Simulation summary

r2SCAN+rVV10 gives ZrHfBa2O6 (Fm-3m) (biaxially strained by -2% in the (001) plane) a computed band-gap energy of 3.88 eV. optB88-vdW predicts that In3CuNi2 (Cmmm) has a N(E) within ~0.2 eV of EF of 0.470 states/eV per atom. MACE-MPA-0 (machine-learned potential) predicts that CsHO (Cmc21) (+1.5% biaxial strain in the (001) plane) has a lowest zone-center optical phonon frequency (negative if imaginary) of 50.19 cm⁻¹. GFN1-xTB (tight binding) gives SnGe5C2 (Cmm2) (at 8 GPa) (remark: doubtful: it relaxed to a cell whose proportions differ from the given one's by over 8%) a N(E) within ~0.2 eV of EF of 0.199 states/eV per atom. DFT-PBEsol predicts that Al2InAs2P (Pm) has a polycrystalline longitudinal elastic wave velocity vl of 5.402 km s⁻¹, an isotropic aggregate VS of 2.996 km s⁻¹ and a Debye temperature from elastic wave velocities of 346.3 K. DFT (LDA) gives Au4Hf (I4/m) ([001] axis strained uniaxially by +1%) a lowest zone-center optical phonon frequency (negative if imaginary) of 92.55 cm⁻¹. DFT (r2SCAN) predicts that In2BiRbI6 (R3) has an electron effective mass m* of 1.47 mₑ. DFT (r2SCAN) gives PtSr3O4 (I4/mmm) a computed band-gap energy of 2.35 eV. DFT-PBEsol gives Al6AgLa (P4/mmm) (cell parameters taken from SrAgAl6) an intrinsic resistivity at 300 K of 35.7 μΩ-cm. DFT-PBEsol predicts that RbK5OTe2 (I4mm) has a hole effective mass mh* harmonically averaged over directions of 0.651 mₑ, a shear modulus (VRH average) of 8.95 GPa, a Young's modulus (Voigt–Reuss–Hill average) of 22.10 GPa, a highest Γ-point phonon frequency of the simulation cell of 326.4 cm⁻¹, a mixing energy relative to Rb6OTe2 and K6OTe2 in the Fm-3m structure of 1.957 meV/atom and a Poisson's ratio νH in the Hill approximation of 0.234. DFT-PBEsol gives Tl3IBr2 (Immm) an incompressibility of 20 GPa. DD-r2SCANH predicts that SnPb4Se3Te2 (R3m) (remark: doubtful: the cells may differ in a second way, such as a distortion that only some of them made, so their differences needn't come from the stated change) has a computed lowest direct bandgap of 0.793 eV. DFT-PBEsol gives MnMo2Fe (F-43m) a single-crystal elastic constant C12 of 186.4 GPa, a single-crystal elastic constant C44 of 118.0 GPa, a largest local spin magnetic moment μ_spin of 1.867 μB, a Poisson's ratio νH in the Hill approximation of 0.313, a polycrystalline longitudinal elastic wave velocity vl of 6.325 km s⁻¹ and an isotropic aggregate VS of 3.300 km s⁻¹. In the lab, unstrained MgO (periclase, Fm-3m) shows a density of 3.6 g/cm³ (298 K). DFT (r2SCAN) predicts that magnesium oxide (P4_2/mnm) ([110] axis strained uniaxially by -1.5%) has a lattice constant a of 5.448 angstrom, a c lattice constant of 3.287 angstrom, a density of 2.745 g/cm3, an average nearest-neighbor distance of 1.946 angstrom, a shortest Mg nearest-neighbour distance of 1.942 angstrom and a maximum first-shell bond length around magnesium of 1.988 angstrom. MS-PBEl gives ruthenium ([1-100] axis strained uniaxially by +1%) a N(E) within ~0.2 eV of EF of 0.764 states/eV per atom, a mean Fermi speed of 6.693 10⁵ m/s, an E_strain of 2.113 meV/atom and a uniaxial stress σ (positive in tension) of 5.360 GPa. DFT (r2SCAN) predicts that Al2NP (Cm) ([100] axis strained uniaxially by -3%) has a V/N of 14.4 Å³ per atom.